{"compound": "gas-phase dissociation SnMe3(NEt2)⁻ → SnMe3 + NEt2⁻", "method": "ωB97M-V//ωB97X-D3(BJ)", "remark": "not checked against measurements; the ion is at best metastable", "fragmentation energy at 0 K [eV]": 1.52}
{"compound": "substitutional Ag at the Ta site 1.3 Å below the Al-terminated Al3Ta(110) surface", "system": "optimized geometry has Ag off its nominal site", "method": "rev-vdW-DF2", "Ag height above the topmost atoms of the clean surface [angstrom]": 0.08, "Ag displacement from the ideal lattice site [angstrom]": 1.34, "distance from the silver atom to its nearest aluminum neighbor [angstrom]": 2.66, "Bader net atomic charge Q(Ag) [e]": -1.02, "largest shift in a host atom's position [angstrom]": 0.22}
{"compound": "threefold-coordinated N with a dangling bond (bonded to two Ga and one Al) near Si3N4/Al0.25Ga0.75N interfaces on polar Al0.25Ga0.75N faces", "system": "Al0.25Ga0.75N side, 1.0 Å from interface 2 (N-polar (000-1) Al0.25Ga0.75N/Si3N4), E_F = 0 at the VBM of Al0.25Ga0.75N, molecular H2 reservoir", "method": "HISS", "remark": "one site in one model; a nearby site is lower; a lower state of another sort isn't counted; not checked against measurements", "formation energy relative to the H-passivated site (q = 0) [eV]": 2.08}
{"compound": "CH3CHNCH3 on Al/Sc-terminated Al3Sc(111)", "method": "detailed balance with unit sticking on r2SCAN+rVV10//rev-vdW-DF2", "remark": "the same calculation in rev-vdW-DF2 missed its lab check on binding energies", "log10(k_des/s⁻¹) at 200 °C": -1.8, "log10(k_des/s⁻¹) at 300 °C": 1.7, "log10(k_des/s⁻¹) at 400 °C": 4.1}
{"compound": "gaseous SiH2(thf)", "system": "name: dihydrido(tetrahydrofuran)silicon", "method": "ωB97M-V//ωB97X-D3(BJ)", "energy change on structural relaxation of the cation after vertical ionization [eV]": -0.77}
{"compound": "the reaction cyclo[C(CH2CH3)(Si)CHCHCHCH]* → (EtCp)* + Si* on Si-terminated IrSi(011) (axes b < a < c)", "method": "optB88-vdW//rev-vdW-DF2", "remark": "the same calculation in rev-vdW-DF2 missed its lab check", "transition-state energy relative to the adsorbed reactant [eV]": 0.61}
{"compound": "wurtzite gallium mononitride", "system": "gallium–nitrogen divacancy, charge +2, spin 1, about Cs symmetry, nucleus: Ga with 4 N at 1.92 to 1.95 Å, 1.92 Å from the atom with the most spin, mean of 2 alike", "method": "HSE", "remark": "the isotropic part lacks core polarization", "⁶⁹Ga isotropic hyperfine coupling [MHz]": -53.2, "axial hyperfine coupling constant b of ⁶⁹Ga (with A∥ = a + 2b) [MHz]": -0.50}
{"compound": "amorphous InGaZnO4", "system": "Ga atom (with a share of the trapped electrons; neighbours O at 1.87, 1.89 and 1.96 Å; nearest metal In at 2.63 Å; 1.69 Å from the defect) at an O vacancy (charge 0; the missing O was bonded to 2 In and 1 Ga; nearest metals Ga at 1.7 Å, In at 1.9 Å, In at 2.7 Å, In at 3.5 Å and In at 3.6 Å)", "method": "r²SCAN", "remark": "such values missed their lab check; a learned potential made the glass", "gallium-71 quadrupolar coupling C_Q [MHz]": 18.6, "η_Q": 0.29}